Simulation summary

1. cubic InPd$_{3}$ (space group Pm$\bar{3}$m, #221): r²SCAN+SOC electronic DOS in a window of about ±0.4 eV centered on the Fermi energy 0.707 states/eV per atom